Calculated properties

r²SCAN run on La3IrAl3Si2 (P-62m), (10-10) surface plane, La-terminated, with Si beneath finished: vertical relaxation of surface lanthanum (negative towards the centre of the slab) = -0.05 Å
r2SCAN+rVV10 run on strontium trisulfide (Aea2), (010) surface plane, S-terminated, with SrS beneath finished: vertical relaxation of surface sulfur (negative towards the centre of the slab) = 0.06 Å
r2SCAN+rVV10 run on SrCaTe2 (R-3m), (10-17) surface plane, terminated by a half-occupied layer of Sr, with Te beneath finished: vertical relaxation of surface strontium (negative towards the centre of the slab) = -0.19 Å
r2SCAN+rVV10 run on lead diselenide (I4/mcm), (112) surface plane, terminated by a half-occupied layer of Pb2Se2, with Se beneath finished: vertical relaxation of surface selenium (negative towards the centre of the slab) = -0.10 Å, vertical relaxation of surface lead (negative towards the centre of the slab) = -0.29 Å
r²SCAN run on Ta6Fe7 mu phase, (01-12) surface plane, terminated by a half-occupied layer of Fe, with Ta, Fe and Ta2Fe2 beneath finished: vertical relaxation of surface iron (negative towards the centre of the slab) = -0.11 Å
r²SCAN run on BaCaSn (Pnma), (100) surface, ending in Ba over Ca finished: vertical relaxation of surface barium (negative towards the centre of the slab) = -0.26 Å
r²SCAN run on LaCuMgSe3 (P21/m), (100) surface, ending in Se over Mg finished: vertical relaxation of surface selenium (negative towards the centre of the slab) = -0.01 Å
r²SCAN run on Sc2Sb (P4/nmm), (001) surface plane, Sc-terminated, with Sb beneath finished: vertical relaxation of surface scandium (negative towards the centre of the slab) = -0.18 Å
r²SCAN run on Sr3CuPtO6 (C2/c), (001) surface plane, terminated by a half-occupied layer of O, with a half-occupied layer of Pt, O, a half-occupied layer of O and Sr beneath finished: vertical relaxation of surface oxygen (negative towards the centre of the slab) = -0.08 Å
r²SCAN run on lanthanum silver oxysulfide (P4/nmm), (001) surface plane, terminated by a half-occupied layer of Ag, with S beneath finished: vertical relaxation of surface silver (negative towards the centre of the slab) = -0.69 Å
r²SCAN run on Ti3Al4C6 (R-3m), (10-14) surface, ending in half a plane of Ti over Al and 2 C finished: vertical relaxation of surface titanium (negative towards the centre of the slab) = -0.46 Å
r²SCAN run on LiCa2InGe2 (Pnma), (100) surface plane, terminated by Li (out of LiCa), with Ca (out of LiCa) and CaIn beneath finished: vertical relaxation of surface lithium (negative towards the centre of the slab) = -0.15 Å
r²SCAN run on LaCr2Si2C (P4/mmm), (100) surface plane, terminated by a half-occupied layer of CrSi2, with LaCrC beneath finished: vertical relaxation of surface chromium (negative towards the centre of the slab) = -0.23 Å, vertical relaxation of surface silicon (negative towards the centre of the slab) = 0.22 Å
r²SCAN run on alpha-zirconium monosilicide (Pnma), (001) surface plane, ZrSi-terminated, with ZrSi beneath finished: vertical relaxation of surface silicon (negative towards the centre of the slab) = -0.03 Å, vertical relaxation of surface zirconium (negative towards the centre of the slab) = -0.13 Å
r²SCAN run on InAlN2 (I-42d), (101) surface plane, terminated by a half-occupied layer of N, with In beneath finished: vertical relaxation of surface nitrogen (negative towards the centre of the slab) = 0.04 Å
r²SCAN run on NaAuIn2 (Cmcm), (010) surface plane, Na-terminated, with 2 In beneath finished: vertical relaxation of surface sodium (negative towards the centre of the slab) = 0.01 Å
r²SCAN run on Sr2BN2I (P2_1/m), (001) surface plane, SrNI-terminated, with B beneath finished: vertical relaxation of surface iodine (negative towards the centre of the slab) = -0.03 Å, vertical relaxation of surface strontium (negative towards the centre of the slab) = -0.14 Å, vertical relaxation of surface nitrogen (negative towards the centre of the slab) = -0.19 Å
r2SCAN+U+rVV10 run on CrBr2 (C2/m), (100) surface, ending in Br over Cr finished: vertical relaxation of surface bromine (negative towards the centre of the slab) = 0.08 Å
r2SCAN+rVV10 run on rock-salt lanthanum monotelluride, (111) surface plane, terminated by a half-occupied layer of La, with Te beneath finished: vertical relaxation of surface lanthanum (negative towards the centre of the slab) = -0.46 Å
r2SCAN+rVV10 run on Sc5Sb4Te (I4/m), (100) surface plane, terminated by a half-occupied layer of ScTe, with ScSb beneath finished: vertical relaxation of surface scandium (negative towards the centre of the slab) = -0.31 Å, vertical relaxation of surface tellurium (negative towards the centre of the slab) = 0.14 Å
r2SCAN+rVV10 run on HgCd2S3 (Cmc21), (110) surface, ending in HgCdS2 over Cd2S2 finished: vertical relaxation of surface sulfur (negative towards the centre of the slab) = 0.11 Å, vertical relaxation of surface mercury (negative towards the centre of the slab) = -0.30 Å, vertical relaxation of surface cadmium (negative towards the centre of the slab) = -0.56 Å
r²SCAN run on LaPtAl (Pnma), (001) surface plane, La-terminated, with Pt beneath finished: vertical relaxation of surface lanthanum (negative towards the centre of the slab) = 0.16 Å
r2SCAN+rVV10 run on Rb2SiAs2 (Ibam), (130) surface plane, Rb-terminated, with As and As beneath finished: vertical relaxation of surface rubidium (negative towards the centre of the slab) = -0.04 Å
r2SCAN+rVV10 run on cotunnite-type plumbous bromide, (100) surface plane, Br-terminated, with Pb and Br beneath finished: vertical relaxation of surface bromine (negative towards the centre of the slab) = 0.32 Å
r²SCAN run on EuGe2-type calcium disilicide (P-3m1), (10-11) surface plane, Si-terminated, with Ca beneath finished: vertical relaxation of surface silicon (negative towards the centre of the slab) = -0.25 Å
r²SCAN run on Zr6NiBi2 (P-62m), (10-10) surface plane, Zr-terminated, with Bi beneath finished: vertical relaxation of surface zirconium (negative towards the centre of the slab) = -0.39 Å
r²SCAN run on CsCl-type SmCd (Pm-3m), (111) surface, ending in half a plane of Cd over Sm finished: vertical relaxation of surface cadmium (negative towards the centre of the slab) = -0.33 Å
r2SCAN+U run on SrZnNiF6 (P-31c), (10-10) surface plane, terminated by Zn (out of ZnNi), with a half-occupied layer of F, a half-occupied layer of F, Ni (out of ZnNi) and Sr2F4 beneath finished: vertical relaxation of surface zinc (negative towards the centre of the slab) = -0.32 Å
r²SCAN run on NbIr3 (Pm-3m), (100) surface, ending in half a plane of Ir over NbIr finished: vertical relaxation of surface iridium (negative towards the centre of the slab) = -0.27 Å
r²SCAN run on shandite-type Pd3Tl2S2, (0001) surface plane, terminated by a half-occupied layer of Tl, with S beneath finished: vertical relaxation of surface thallium (negative towards the centre of the slab) = 0.17 Å
r²SCAN run on Y3Mg2Ir2PdZn (Amm2), (010) surface, ending in Y over Ir finished: vertical relaxation of surface yttrium (negative towards the centre of the slab) = -0.09 Å
r²SCAN run on Cs3B6H12Se4Br (P6_3mc), (10-10) surface plane, terminated by a half-occupied layer of H2Br2, with 2 H beneath finished: vertical relaxation of surface hydrogen (negative towards the centre of the slab) = 0.00 Å, vertical relaxation of surface bromine (negative towards the centre of the slab) = -0.33 Å